DFT results

Task: estimate the ωB97M-V/SMD//B3LYP-D4 result for the transition state for acid hydrolysis of the Zr-O bond of Zr(OH)3-OZr(OH)3 (a ZrO2 cluster model) by H3O⁺ in water (3 further explicit waters, etchant at 1 mol/L, hydrolysis; at this point: Zr-O breaks).
Answer: WBI(Zr–O_leaving) 0.06